Simulation summary

- Ag2SeO4 (space group Fddd): r2SCAN shifted to the HSE06 gap refractive index for 589 nm light polarised parallel to the a-axis 1.99, refractive index for 589 nm light polarised parallel to the b-axis 1.97, refractive index along the c axis at 589 nm 2.00
- AgCrSnS3 (space group Cmcm): r2SCAN shifted to the HSE06 gap refractive index for 589 nm light polarised parallel to the a-axis 2.79, refractive index for 589 nm light polarised parallel to the b-axis 3.58, refractive index along the c axis at 589 nm 3.52